Simulation summary

* Ca2ZnSi [Amm2]: r2SCAN meta-GGA electron-phonon coupling constant λ 0.241, electron mean free path λ (300 K) 8.956 nm
* trigonal Cd3HgZn2Te6 [P3m1, no. 156]: CAM-B3LYP theoretical smallest valence-to-conduction band gap at the same k-point 3.345 eV
* rhombohedral Si5C3 [R3m, no. 160], -2% uniaxial strain along [0001]: MACE-MPA-0 (machine-learned potential) (remark: without LO-TO splitting) highest phonon wavenumber at q = 0 (without LO–TO splitting) 694 1/cm
* orthorhombic palladium diantimonide [Pnnm, no. 58], -1.2% uniaxial strain along [010]: HSE06 hybrid DFT wavenumber of the lowest-lying optical phonon at the Brillouin zone centre (negative if imaginary) 71.35 1/cm
* Nb2Mo4CuPt [Pmmm]: HSE06 hybrid DFT theoretical band-gap energy 0.0 eV
* cubic SrMg4Sc [F-43m, no. 216], +0.8% uniaxial strain along [110]: HSE06 hybrid DFT DOS within ~0.2 eV of EF 0.583 states/eV per atom, energy difference ΔE with respect to the unstrained lattice 0.241 meV per atom, uniaxial stress σ (positive in tension) 0.410 GPa
* monoclinic Sn2Se2S [Pm, no. 6]: DFT-LDA DOS within ~0.4 eV of EF 0.375 states/eV per atom, ΔE_mix vs. R-3m Sn2Se3 and R-3m Sn2S3 3.662 meV per atom
* tetragonal BeCdGeTe4 [I-4, no. 82]: PET-MAD-S 1.6 (machine-learned potential) (remark: without LO-TO splitting) highest phonon wavenumber at q = 0 (without LO–TO splitting) 430 1/cm
* chalcopyrite copper aluminum selenide [I-42d, no. 122]: DFT (PBEsol) ΔHf -0.6 eV per atom
* tetragonal Ag2HgSnS4 [I-42m, no. 121], -0.5% uniaxial strain along [001]: r2SCAN meta-GGA cell length a 5.768 angstrom, unit-cell parameter c 11.88 angstrom, density 5.573 g/cm^3, avg. NN distance rNN 2.475 angstrom, min. Ag–1NN distance 2.543 angstrom, d_max from Ag to its first coordination shell 2.543 angstrom [experimental value: unstrained Ag2HgSnS4 (orthorhombic): density = 5.774 g/cm³ (calculated from lattice parameters, X-ray)]
* tetragonal GeSi2 [I-4m2, no. 119], -1% biaxial strain in the (001) plane: DFT (PBEsol) wavenumber of the lowest-lying optical phonon at the Brillouin zone centre (negative if imaginary) 90.37 1/cm, direction-averaged lattice contribution to the thermal conductivity at 300 K 64.48 W/m·K, κph(300 K) perpendicular to the c axis 67.82 W/m·K, average lattice thermal conductivity of the isotopically pure crystal at 300 K 72.42 W/m·K
* tetragonal Pb2Fe2OS2F2 [I4/mmm, no. 139], at 6 GPa: r2SCAN meta-GGA (remark: doubtful: two programs disagree under PBEsol) spin polarization near EF -97.72 %, maximum local spin moment 3.387 Bohr magnetons
* rhombohedral Nb2NiAl3 [R-3m, no. 166]: DFT (PBEsol) DOS within ~0.2 eV of EF 0.625 states/eV per atom, shear modulus (VRH average) 112.7 GPa, Young's modulus (Voigt–Reuss–Hill average) 276.4 GPa, C11 316.3 GPa, C12 72.22 GPa, C13 105.7 GPa
* monoclinic Na2Hf2O5 [C2/m, no. 12], -0.75% uniaxial strain along [100]: r2SCAN+D3(BJ) average ε∞ 2.920, directionally averaged long-wavelength refractive index 1.709
* tetragonal KAuSe2 [P4/mbm, no. 127], -3% biaxial strain in the (100) plane: HISS wavenumber of the lowest-lying optical phonon at the Brillouin zone centre (negative if imaginary) 18.66 1/cm
* rhombohedral BaMgAu2 [R-3m, no. 166]: DFT (PBEsol) θD from the mean sound velocity 177.8 K